O₂Si (I4̄2d) (element: O) was studied in DFT-r2SCAN, where its O EFG V_zz equals 9.20 10²¹ V/m², its O quadrupolar asymmetry parameter η_Q equals 0.18, its magnitude of e²qQ/h for ¹⁷O equals 5.70 MHz and its highest NQR transition frequency of oxygen-17 equals 1.70 MHz.